Simulation summary

Calculations on the AgIn5Se8 (001) (P-42m)/GaAs (110) (F-43m) interface with r2SCAN+rVV10 yield a work of separation of 0.286 J/m², a shortest distance across of 2.62 Å and an interface dipole of 0.552 eV.
With r2SCAN+rVV10, we obtain for Cmcm ZrSi2(010) on P-3m1 La2O2Se(01-11) (remark: this method failed a lab check: work of separation) a work of separation of 1.17 J/m².
With r2SCAN+rVV10, we obtain for the Sn (110) (I4_1/amd)/LiPd (10-11) (P-6m2) interface, coincidence cell 4 a work of separation of 2.04 J/m², a shortest distance across of 2.64 Å and a contact potential of 0.879 eV.
With r2SCAN+rVV10, we obtain for Pm-3n Cr3Si(110) on Fm-3m Cu(110) a work of separation of 4.65 J/m², a shortest distance across of 2.38 Å and a contact potential of -0.261 eV.
Calculations on P42/nmc HfO2(101) on P-6m2 InSe(0001) with r2SCAN+rVV10 yield a work of separation of 0.355 J/m², a shortest distance across of 3.09 Å and an interface dipole of 0.345 eV.
Calculations on the CoAl (110) (Pm-3m)/Pt2Si (112) (I4/mmm) interface with r2SCAN+rVV10 yield a work of separation of 4.11 J/m², a shortest distance across of 2.33 Å and a contact potential of -0.285 eV.
Calculations on Pnma SrRuO3(010) on Pm-3m NdCd(100) with r2SCAN+rVV10 yield a work of separation of 5.66 J/m², a shortest distance across of 2.25 Å and a contact potential of 1.81 eV.
With r2SCAN+rVV10, we obtain for the BN (0001) (P6_3/mmc)/NaLuS2 (0001) (R-3m) interface a work of separation of 0.297 J/m², a shortest distance across of 2.59 Å and an interface dipole of 0.122 eV.
With r2SCAN+rVV10, we obtain for I4/mcm Zr2Ni(101) on P63/mmc MoS2(0001) (remark: this method failed a lab check: work of separation) a work of separation of 1.60 J/m².
With r2SCAN+rVV10, we obtain for Pm-3m NbIr3(100) on P63mc InN(10-10) (remark: this method failed a lab check: work of separation) a work of separation of 3.21 J/m².
Calculations on the Pt (110) (Fm-3m)/CaI2 (0001) (P-3m1) interface with r2SCAN+rVV10 (remark: this method failed a lab check: work of separation) yield a work of separation of 0.612 J/m².
With r2SCAN+rVV10, we obtain for I4/mmm HfH2(112) on Fm-3m TaN(100) a work of separation of 2.17 J/m², a shortest distance across of 2.12 Å and a contact potential of 0.344 eV.